First-principles data

Q: What does harmonic transition-state theory on r²SCAN+rVV10//rev-vdW-DF2 give for the surface reaction CO(ads) → C(ads) + O(ads) on Ni/Si-terminated NiSi(111) with 8.6 CO per nm² coadsorbed (in-plane cell area 1.16 nm²) (remark: the same calculation in rev-vdW-DF2 missed its lab check on clean surfaces' barriers; the surface itself rearranges; the layer rearranges into a higher form than its reference, and a lower one may exist; the barrier may be far too high, as the path may not begin at the reactant's lowest pose)?
A: The log10 of the backward rate constant in site⁻¹ s⁻¹ at 300 °C and unit coverages is -12.5.

Task: estimate the harmonic transition-state theory on RPBE//rev-vdW-DF2 result for SiCl3CH3(ads) → CH3(ads) + SiCl3(ads) on mixed-terminated (Co/Si) CoSi2(110) (remark: a lower path, on which other bonds change too, may exist).
Answer: log10 of the backward rate constant in site⁻¹ s⁻¹ at 300 °C and unit coverages -6.6 and log10 of the fraction of gas-phase collisions with the surface that lead to reaction at 300 °C -25.2